Computed values

| crystal | symmetry | theory | bulk modulus B [GPa] |
|---|---|---|---|
| Be2 F3 H1 | C2 | GGA-PBEsol | 14 |